crystal, symmetry, method, elastic Debye temperature [K]
BaScAgTe3, #63, DFT (PBEsol), 202.5